ωB97M-V/SMD//B3LYP-D4 with 12 explicit outer waters predicts that [GeF2(OH)4]2- (solvent: water) (six-coordinate octahedral, total spin 0) has a total IAO charge on the outer water molecules of -0.59 e.